Calculated properties

γ-lithium iron(III) oxide, element: Fe; PBEsol+U+V (U and V by linear response); largest moment of an atom by PBEsol+U+V: 3.88 μB